Simulation summary

rev-vdW-DF2 run on C2H2 adsorbed on Ir(111) precovered with 3.9 C per nm², 1.03 nm² cell (remark: the search may have missed a lower arrangement of the layer) finished: shortest adsorbate-to-substrate C–Ir bond distance = 2.03 Å, intramolecular C–H bond length of the adsorbed species = 1.09 Å, intra-adsorbate C–C bond length = 1.40 Å